Calculated properties

compound & space group & system & method & remark & result \\
\hline
Pt2Si & I4/mmm & stoichiometric crystal & PBEsol + transition-state theory with r²SCAN vibrations & the same calculation in r2SCAN missed its lab check on diffusion in compounds; a lower path may exist & Arrhenius activation energy of the basal-plane mass-transport diffusion coefficient of complete formula units (not a tracer coefficient) at 300 °C 3.52 eV; log10 of the mass-transport (not tracer) diffusion coefficient of whole formula units in cm²/s at 100 °C in the basal plane -49.1; log10 of the mass-transport (not tracer) diffusion coefficient of whole formula units in cm²/s at 300 °C in the basal plane -32.5; log10 of the mass-transport (not tracer) diffusion coefficient of whole formula units in cm²/s at 400 °C in the basal plane -27.9 \\
W$_{5}$Si$_{3}$ (tungsten silicide) & I4/mcm & 0.2 at.% W-rich & PBEsol + transition-state theory with r²SCAN vibrations & the same calculation in r2SCAN missed its lab check on diffusion in compounds; leaves out a mechanism that could be faster; a lower path may exist & E$_{a}$ of the formula-unit net-transport diffusivity (not tracer) at 300 °C, ∥ c 3.60 eV; log10 of the mass-transport (not tracer) diffusion coefficient of whole formula units in cm²/s at 100 °C along the c axis -49.1; log10 of the mass-transport (not tracer) diffusion coefficient of whole formula units in cm²/s at 300 °C along the c axis -32.1; log10 of the mass-transport (not tracer) diffusion coefficient of whole formula units in cm²/s at 400 °C along the c axis -27.4 \\
Rh$_{2}$Si (rhodium silicide) & Pnma & 0.2 at.% Rh-rich & r²SCAN + transition-state theory with r²SCAN vibrations & this method missed its lab check on diffusion in compounds; a lower path may exist & E$_{a}$ of the formula-unit net-transport diffusivity (not tracer) at 300 °C, ∥ c 3.29 eV; log10 of the mass-transport (not tracer) diffusion coefficient of whole formula units in cm²/s at 100 °C along the c axis -46.7; log10 of the mass-transport (not tracer) diffusion coefficient of whole formula units in cm²/s at 300 °C along the c axis -31.3; log10 of the mass-transport (not tracer) diffusion coefficient of whole formula units in cm²/s at 400 °C along the c axis -26.9; pre-exponential factor of the net-transport (non-tracer) diffusion coefficient of whole formula units along the c axis 0.005 cm²/s; diffusional activation volume, net transport of stoichiometric formula units rather than tracer, c direction 0.96 atomic volumes \\
intermetallic Ni$_{5}$Al$_{3}$ & Cmmm & 0.2 at.% off stoichiometry on the Ni-rich side, lattice constants a < b & PBEsol + transition-state theory with r²SCAN vibrations & the same calculation in r2SCAN missed its lab check on diffusion in compounds; a lower path may exist & E$_{a}$ of the formula-unit net-transport diffusivity (not tracer) at 300 °C, ∥ c 3.09 eV; log10 of the mass-transport (not tracer) diffusion coefficient of whole formula units in cm²/s at 100 °C along the c axis -41.6; log10 of the mass-transport (not tracer) diffusion coefficient of whole formula units in cm²/s at 300 °C along the c axis -27.4; log10 of the mass-transport (not tracer) diffusion coefficient of whole formula units in cm²/s at 400 °C along the c axis -23.3 \\
Pd$_{2}$Si (palladium silicide) & P$\bar{6}$2m & 0.2 at.% Pd-rich & RPBE + transition-state theory with r²SCAN vibrations & the same calculation in r2SCAN missed its lab check on diffusion in compounds; a lower path may exist; may not be converged with the cell's size; the crystal distorts easily, so it may depend on the cell & Arrhenius activation energy of the basal-plane mass-transport diffusion coefficient of complete formula units (not a tracer coefficient) at 300 °C 1.95 eV \\
ZrSi$_{2}$ (zirconium silicide) & Cmcm & 0.2 at.% Si-rich & r²SCAN + transition-state theory with r²SCAN vibrations & this method missed its lab check on diffusion in compounds; a lower path may exist & diffusion activation energy Q in the b direction at 300 °C for net transport of entire formula units (not tracer diffusion) 4.95 eV; log10 of the mass-transport (not tracer) diffusion coefficient of whole formula units in cm²/s at 100 °C along the b axis -69.4; log10 of the mass-transport (not tracer) diffusion coefficient of whole formula units in cm²/s at 300 °C along the b axis -46.0; log10 of the mass-transport (not tracer) diffusion coefficient of whole formula units in cm²/s at 400 °C along the b axis -39.5; frequency factor of the diffusion coefficient for net transport of entire formula units in the b direction (not tracer diffusion) 0.004 cm²/s; diffusional activation volume, net transport of stoichiometric formula units rather than tracer, b direction 0.36 atomic volumes \\
intermetallic OsAl & Pm$\bar{3}$m & ideal stoichiometry & PBEsol + transition-state theory with r²SCAN vibrations & the same calculation in r2SCAN missed its lab check on diffusion in compounds; a lower path may exist & diffusion activation energy Q at 300 °C for net transport of entire formula units (not tracer diffusion) 5.32 eV; base-10 logarithm of the diffusion coefficient for net transport of the compound as whole formula units, non-tracer, in cm²/s, at 100 °C -70.0; base-10 logarithm of the diffusion coefficient for net transport of the compound as whole formula units, non-tracer, in cm²/s, at 300 °C -44.9; base-10 logarithm of the diffusion coefficient for net transport of the compound as whole formula units, non-tracer, in cm²/s, at 400 °C -38.0 \\
intermetallic Pd$_{2}$Al$_{3}$ & P$\bar{3}$m1 & 0.2 at.% Al-rich & r²SCAN + transition-state theory with r²SCAN vibrations & this method missed its lab check on diffusion in compounds; a lower path may exist & E$_{a}$ of the formula-unit net-transport diffusivity (not tracer) at 300 °C, ∥ c 3.16 eV; log10 of the mass-transport (not tracer) diffusion coefficient of whole formula units in cm²/s at 100 °C along the c axis -43.8; log10 of the mass-transport (not tracer) diffusion coefficient of whole formula units in cm²/s at 300 °C along the c axis -28.8; log10 of the mass-transport (not tracer) diffusion coefficient of whole formula units in cm²/s at 400 °C along the c axis -24.7; pre-exponential factor of the net-transport (non-tracer) diffusion coefficient of whole formula units along the c axis 0.09 cm²/s; diffusional activation volume, net transport of stoichiometric formula units rather than tracer, c direction 1.03 atomic volumes \\
Al5W & P6322 & 0.2 at.% excess W & r²SCAN + transition-state theory with r²SCAN vibrations & this method missed its lab check on diffusion in compounds; a lower path may exist & E$_{a}$ of the formula-unit net-transport diffusivity (not tracer) at 300 °C, ∥ c 3.24 eV; log10 of the mass-transport (not tracer) diffusion coefficient of whole formula units in cm²/s at 100 °C along the c axis -46.5; log10 of the mass-transport (not tracer) diffusion coefficient of whole formula units in cm²/s at 300 °C along the c axis -31.2; log10 of the mass-transport (not tracer) diffusion coefficient of whole formula units in cm²/s at 400 °C along the c axis -27.0; pre-exponential factor of the net-transport (non-tracer) diffusion coefficient of whole formula units along the c axis 0.002 cm²/s; diffusional activation volume, net transport of stoichiometric formula units rather than tracer, c direction 0.78 atomic volumes \\
TiSi$_{2}$ (titanium silicide) & Cmcm & 0.2 at.% Si-rich & RPBE + transition-state theory with r²SCAN vibrations & the same calculation in r2SCAN missed its lab check on diffusion in compounds; leaves out a mechanism that could be faster; a lower path may exist & E$_{a}$ of the formula-unit net-transport diffusivity (not tracer) at 300 °C, ∥ c 3.39 eV; log10 of the mass-transport (not tracer) diffusion coefficient of whole formula units in cm²/s at 100 °C along the c axis -45.8; log10 of the mass-transport (not tracer) diffusion coefficient of whole formula units in cm²/s at 300 °C along the c axis -29.8; log10 of the mass-transport (not tracer) diffusion coefficient of whole formula units in cm²/s at 400 °C along the c axis -25.4 \\
intermetallic Al$_{3}$Zr & Pm$\bar{3}$m & ideal stoichiometry & RPBE + transition-state theory with r²SCAN vibrations & the same calculation in r2SCAN missed its lab check on diffusion in compounds; a lower path may exist & diffusion activation energy Q at 300 °C for net transport of entire formula units (not tracer diffusion) 2.27 eV; base-10 logarithm of the diffusion coefficient for net transport of the compound as whole formula units, non-tracer, in cm²/s, at 100 °C -31.8; base-10 logarithm of the diffusion coefficient for net transport of the compound as whole formula units, non-tracer, in cm²/s, at 300 °C -20.9; base-10 logarithm of the diffusion coefficient for net transport of the compound as whole formula units, non-tracer, in cm²/s, at 400 °C -18.0 \\
intermetallic HfAl & Cmcm & ideal stoichiometry & r²SCAN + transition-state theory with r²SCAN vibrations & this method missed its lab check on diffusion in compounds; a lower path may exist & diffusion activation energy Q in the b direction at 300 °C for net transport of entire formula units (not tracer diffusion) 5.26 eV; log10 of the mass-transport (not tracer) diffusion coefficient of whole formula units in cm²/s at 100 °C along the b axis -70.7; log10 of the mass-transport (not tracer) diffusion coefficient of whole formula units in cm²/s at 300 °C along the b axis -45.9; log10 of the mass-transport (not tracer) diffusion coefficient of whole formula units in cm²/s at 400 °C along the b axis -39.0; frequency factor of the diffusion coefficient for net transport of entire formula units in the b direction (not tracer diffusion) 3 cm²/s; diffusional activation volume, net transport of stoichiometric formula units rather than tracer, b direction 0.94 atomic volumes \\